According to ωB97M-V//ωB97X-D3(BJ), the association complex formed by Nb(CH₃)₂F₃ and Al(CH₃)₃ in the gas phase before they exchange ligands to yield Nb(CH₃)₃F₂ and Al(CH₃)₂F (calculated as a singlet) (remark: not checked against measurements) has a ΔH_298 with respect to the isolated reactants of -42.0 kJ mol⁻¹.
At the HSE06 on r2SCAN geometries level, interstitial Mn at the 90° Shockley partial in Si in Fd-3m (Burgers vector 1/6⟨112⟩, line along ⟨110⟩, glide plane (111), core structure: glide set, with the double-period reconstruction, one defect per 15.4 Å of line) (remark: not checked against measurements) shows a most stable charge state at the dislocation core with the Fermi level at mid-gap of 1 e, a thermodynamically stable defect charge state in bulk, midgap Fermi level of 1 e, a charge transition level ε(+2/+1) at the dislocation core, relative to the bulk VBM of 0.43 eV, an ε(+2/+1) − E_VBM in the bulk of 0.40 eV and an ε(+1/0) − E_VBM in the bulk of 0.99 eV.
At the harmonic transition-state theory on optB88-vdW//rev-vdW-DF2 level, the reaction Mo((CH3)3CN)2(N(CH3)2)2* → Mo((CH3)3CN)(N(CH3)2)2* + (CH3)3CN* on Mo(321) precovered with 7.8 H per nm² (1.67 nm² cell) (remark: the same calculation in rev-vdW-DF2 missed its lab check on clean surfaces' barriers; may be too fast, as any rise to the separated fragments isn't counted) shows a log10 of the forward rate constant in s⁻¹ at 200 °C of 11.3, a log10 of the forward rate constant in s⁻¹ at 300 °C of 11.6, a log10 of the forward rate constant in s⁻¹ at 400 °C of 11.9 and a log10 of the reactive sticking probability at 300 °C, assuming no blocking by the layer of 0.0.
According to r²SCAN, an H atom (neighbours Ga at 1.64 Å (which has 5 O), Ga at 2.02 Å (5 O); nearest O at 2.30 and 2.35 Å) at interstitial H (charge -1; as H on metal; nearest metals Ga at 1.6 Å, Ga at 2.0 Å, Ga at 2.7 Å, Ga at 2.9 Å and Ga at 2.9 Å) in amorphous Ga₂O₃ (remark: such values missed their lab check, which had only other elements; a learned potential made the glass; usually not the lowest form at this charge) has a quadrupolar coupling C_Q(²H) of 0.049 MHz and an asymmetry parameter of the nuclear quadrupole interaction of 0.36.
At the r2SCAN+rVV10 on rev-vdW-DF2 geometries level, an ordered monolayer of the phosphonic acid C8H19O3P (R-PO(OH)2 → RPO3H* + ½ H2, R = octyl) on clean titanium (0001) surface (coverage 4.49 molecules nm⁻², 1 per surface cell) (remark: not checked against measurements; r2SCAN+rVV10's magnetism here may be an artefact) shows a substrate workfunction (WF) before SAM deposition of 4.62 eV.
According to r2SCAN on HSE06 geometries, the N–Ti complex (NC–TiSi) in 4H-carborundum (4H polytype, charge 0, spin 1/2, on the hexagonal site of C and the quasi-cubic site of Si, about Cs symmetry, nucleus: Si with 4 C at 1.85 to 1.91 Å, 3.22 Å from the atom with the most spin, mean of 2 alike) has a net spin within the atom's Voronoi cell of 0.007 electrons.
According to r2SCAN ΔSCF on HSE06 geometries, an O atom (bonded to 1 H at 0.97 Å and 3 Zr at 2.17 to 2.66 Å; bonded to the added H; 2.0 Å into the amorphous ZrO2 from the interface) at interstitial H (charge +1; 2.4 Å into the amorphous ZrO2 from the interface) in a stack of non-crystalline ZrO₂ layer over a non-crystalline Al₂O₃ underlayer (remark: atoms' shifts narrowly missed their lab check; one small model of the interface) has an O 1s chemical shift from the average binding energy in the bulk-like region of the amorphous ZrO₂ in the absence of the defect of 1.45 eV.
According to LAK on r2SCAN geometries, a Zn atom (bonded to 4 O; 1.96 Å from the defect) at an O vacancy with one H 2.1 Å away (charge -1; as H on metal; the missing O was bonded to 1 Ga and 3 Zn; the metals nearest to the vacant site are Ga at 1.7 Å, Zn at 1.8 Å, Zn at 2.0 Å, Zn at 2.6 Å and Zn at 2.7 Å) in InGaZnO₄ quenched into the amorphous state at 270 K ps⁻¹ (remark: such values missed their lab check; a learned potential made the glass; it may ionize in a larger cell; metals trap two of the electrons, and in HSE06 such forms are almost never as stable as charge +1; includes a lasting rearrangement of the glass) has a ⁶⁷Zn NQCC (C_Q) of 30.0 MHz.
At the r²SCAN level, Ni diffusing by the vacancy mechanism in Nb₄N₃ in I4/mmm (substitutional on the Nb site, paired with V_Nb) (remark: this method missed its lab check; a lower path may be missing) shows a diffusion activation energy at constant vacancy concentration of 3.20 eV.
According to r2SCAN+rVV10//rev-vdW-DF2, CH₃CCHCCH₂* dissociation to CH₂CCHCCH₂* + H* over Al-precovered, Al-terminated RuAl(100) (7.4 adatoms/nm²) (surface cell area 1.07 nm²) (remark: not checked against measurements) has a surface reaction energy ΔE, each adsorbate in its own cell of -0.28 eV.
According to r²SCAN, C at an interstitial site (Cᵢ) in wurtzite aluminium nitride (charge +1, Cs symmetry, local vibrational mode: the only one, mainly a stretch of N-C) has a proportion of the vibrational mode's kinetic energy localised on the carbon of the defect of 0.52, a squared amplitude of the normalised mass-weighted eigenvector on one N atom at a distance of 1.24 Å from the defect C of 0.48 and an angle between the c axis and the displacement of the defect C atom of 52 degrees.
According to harmonic transition-state theory on optB88-vdW//rev-vdW-DF2, the RhF₆* → RhF₅* + F* elementary reaction on Si-terminated MnP-type RhSi ((011) facet, axes b < a < c) with an Cl precoverage of 7.6 per nm² (surface cell area 1.58 nm²) (remark: the same calculation in rev-vdW-DF2 missed its lab check on clean surfaces' barriers; the layer rearranges into a higher form than its reference, and a lower one may exist; any barrier to entering the layer is left out; may be too fast, as any rise to the separated fragments isn't counted) has a log10 of the reactive sticking probability at 300 °C, assuming no blocking by the layer of 0.0.